| Crystal | Space group | Method | Result |
|---|---|---|---|
| Li4CoH6 | P4/mnc, no. 128 | r2SCAN | interband part of Im ε(ω) at a photon energy of 0.5 eV 9.1; interband part of Im ε(ω) at a photon energy of 0.75 eV 7.8; interband part of Im ε(ω) at a photon energy of 1 eV 7.6; interband part of Im ε(ω) at a photon energy of 1.25 eV 9.2; interband part of Im ε(ω) at a photon energy of 1.5 eV 3.0; interband part of Im ε(ω) at a photon energy of 2 eV 0.90 |
| VWCr3 | Cmcm, no. 63 | r2SCAN | cell volume per atom 13.1 Å³/atom |
| MoNi2B4 | Immm, no. 71 | r2SCAN | reflectance at 450 nm 49 %; reflectance at 550 nm 46 %; reflectance at 633 nm 47 %; reflectance at 650 nm 48 % |
| La8Rh2C | C2/m | r2SCAN | μ_C -0.05 Bohr magnetons |
| La5PdAg2 | Pbam, no. 55 | r2SCAN | mean atoms-in-molecules (AIM) basin volume for La 27.4 Å^3; mean atoms-in-molecules (AIM) basin volume for Pd 33.2 Å^3; mean atoms-in-molecules (AIM) basin volume for Ag 34.0 Å^3 |
| HoGaO3 | Pnma, no. 62 | r2SCAN | mean atoms-in-molecules (AIM) basin volume for Ho 12.4 Å^3; mean atoms-in-molecules (AIM) basin volume for Ga 6.8 Å^3; mean atoms-in-molecules (AIM) basin volume for O 11.7 Å^3 |
| BaZn2SnSi | I4mm, no. 107 | r2SCAN | free-carrier plasma energy without interband screening 3.65 eV; minimum Drude plasma frequency over polarization directions 2.78 eV; lowest plasmon energy 12.25 eV; solar-weighted absorptance of an optically thick sample 46 %; daylight transmission at 10 nm thickness 18 %; spectral width of the indefinite-permittivity range 0.00 eV |
| KRhH2Cl8 | P-1 | r²SCAN+rVV10 | me* at 10° from c 1.9 m_0; effective electron mass at 4° to the [1−10] direction 10 m_0; effective electron mass at 19° to the [11−1] direction 37 m_0 |
| CrRu | P63/mmc | r2SCAN | net spin moment 0.00 μ_B/atom |
| CeMoO4Br | Pc | r²SCAN+U | shortest Mo–O distance 1.75 Å; shortest Ce–O distance 2.44 Å; shortest Ce–Br distance 3.13 Å |
| TmAgHfS4 | Imma | r2SCAN | electron density-of-states effective mass 0.41 m_0; conduction-band effective DOS at room temperature 6.7e+18 cm⁻³; energy separation to the next conduction band 0.23 eV; hole mass 0.56 m_0; m*_DOS,h 0.75 m_0; effective valence band density of states (300 K) 1.6e+19 cm⁻³ |
| K2PbCd2Te4 | C2/m, no. 12 | r²SCAN shifted to the HSE06 gap with spin–orbit coupling | refractive index for 589 nm light polarised at an angle of 34° to the a-axis 3.28; refractive index at 14° from [001] at a wavelength of 589 nm 3.40; refractive index for 589 nm light polarised parallel to the b-axis 3.52 |